Calculated properties

ordered VTa0.5Nb0.5C2 (P4/mmm, no. 123) by DFT-PBE => heat of formation -0.51 eV/atom